| Formula | Functional | Remark | Shortest Si–W bond length between adsorbate and surface [Å] | Length of the Si–Cl bond in the adsorbed state [Å] |
|---|---|---|---|---|
| SiCl(ads) on W(110) | rev-vdW-DF2 | some starts fell apart, so it may be short-lived | 2.46 | 2.07 |